DFT results

When molybdenum on a lattice site (Mo_Si) in Si (defect conc. 1E20/cm³, zero charge, 2 unpaired e⁻) is calculated with PBEsol (partly with r2SCAN force constants) + T-matrix and Boltzmann transport (remark: the same calculation in r2SCAN missed its lab check; leaves out scattering by the defect's spin or reorientation; from a small supercell, whose images affect the defect strongly), the reduction of the lattice thermal conductivity at 300 K is 56 % and the added thermal resistivity at 300 K is 9.6 m K/kW.

We ran B2GP-PLYP-D3(BJ)//ωB97X-D3(BJ) on the gas-phase ion-pair formation e⁻ + V(OMe) → V⁺ + OCH3⁻ + e⁻ (remark: not checked against measurements) and found that its thermochemical threshold energy at 0 K is 8.92 eV.

We ran RPBE on methanol on clean Ru(0001) (undissociated, 0.99 molecules/nm²) (remark: the same calculation in r2SCAN+rVV10 missed its lab check) and found that its adsorption energy (negative if bound) is -0.19 eV.

When the band of the antisymmetric Ge-H stretch of GeH3 bonded to Si (one mode per cell) at the reacting site after the step GeH4(g) → GeH3* + H* (at the two atoms of one dimer (bare Si and bare Si)) on clean Si0.25Ge0.75(001)-2×1 (simulation cell of 2.5 nm²) is calculated with r2SCAN+rVV10 (remark: the product may have lower forms), the mean length of the stretching bonds is 1.529 Å and the Cartesian force constant between the bond's two atoms (along the bond) is 15.7 eV/Å².

We ran PBEsol + Boltzmann transport with a constant mean free path on α-MoSi2 (space group I4/mmm) (r²SCAN geometry) (remark: the same calculation in r2SCAN missed its lab check) and found that its apparent carrier density from the size of the mean Hall coefficient at 295 K is 1.35 ×10²² cm⁻³ and its Hall mobility at 295 K per nm of mean free path is 0.872 cm²/(V s).

When vanadium (V, which isn't a vacancy) on Zr's site in ZrO2 (space group P42/nmc) is calculated with r2SCAN, the distance from the V atom to its nearest neighbour, O (charge -2) is 2.08 Å and the displacement of the V atom from the lattice site (charge -2) is 0.30 Å.

When the N_O defect in melt-quenched amorphous InGaZnO4 (quench rate: 270 K/ps) (O site originally coordinated by two Ga at 1.90 and 2.04 Å and two In at 2.12 and 2.30 Å) is calculated with HSE06 (remark: a learned potential made the glass; not checked against measurements, and a related check on crystals missed; a single hole may be bound too weakly; one site in one model), the transition level below conduction band (+1/0) is 0.24 eV, the transition level below conduction band (0/-1) is 0.92 eV, the transition level above valence band (+1/0) is 2.36 eV and the transition level above valence band (0/-1) is 1.68 eV.

When the gas-phase dissociative electron attachment e⁻ + PHBr2 → PBr2 + H⁻ is calculated with PBE0-D3(BJ)//ωB97X-D3(BJ) (remark: not checked against measurements), the thermochemical threshold energy at 0 K is 2.32 eV.